DFT results

PBEsol+D3 predicts that HgO [C2/c] has a mean electron mass of 0.86 electron masses.